Simulation summary

## SrSnTe2 [P4/mmm]
r2SCAN + SOC results
remark: The undoped crystal's own electrons and holes change the coefficient by 10 μV/K or more up to 10¹⁸ per cm³ at 600 K and up to 10¹⁹ at 900 K, and the second set's often at heavier doping and lower temperature too. Those values hang on the gap, and on giving electrons and holes the same relaxation time. r2SCAN usually makes a gap too narrow. HSE06 gives these bands a gap of 0.50 eV
undoped thermopower S at room temperature with relaxation time inversely proportional to the DOS: 210 uV/K
undoped thermopower S at 600 K with relaxation time inversely proportional to the DOS: 140 uV/K
undoped thermopower S at 900 K with relaxation time inversely proportional to the DOS: 89 uV/K

## orthorhombic Ag2SnSiTe4 [Fmm2, #42]
r2SCAN + SOC results
remark: The undoped crystal's own electrons and holes change the coefficient by 10 μV/K or more up to 10¹⁸ per cm³ at 600 K and up to 10¹⁹ at 900 K, and the second set's often at heavier doping and lower temperature too. Those values, of which some even have their sign reversed, hang on the gap, and on giving electrons and holes the same relaxation time. r2SCAN usually makes a gap too narrow. HSE06 gives these bands a gap of 0.70 eV
undoped thermopower S at room temperature with relaxation time inversely proportional to the DOS: -638 uV/K
undoped thermopower S at 600 K with relaxation time inversely proportional to the DOS: -355 uV/K
undoped thermopower S at 900 K with relaxation time inversely proportional to the DOS: -244 uV/K